DFT results

Formula	Method	Result
(Me2N)2SiH2 (T = 100 °C)	B3LYP-D3(BJ) saddle energies with OrbMol vibrations in transition-state theory and a hole-coating simulation	log10 of the exposure that coats the hole, in Pa·s 5.42; log10 of the slower surface's coated share -8.90
BCl3 at a reaction temperature of 120 °C	B3LYP-D3(BJ) saddle energies with OrbMol vibrations in transition-state theory and a hole-coating simulation	log10 of the exposure that coats the hole, in Pa·s 1.60